CdBeZn2S4 [P3m1] / PBEsol / volume: 19.2 Å³/atom